Calculated properties

tetragonal Sn<sub>2</sub>HgMgP<sub>4</sub> (I-4, tetragonal), under uniaxial strain of -0.8% in the [001] direction by LAK → computed smallest valence-to-conduction band gap at the same k-point 1.354 eV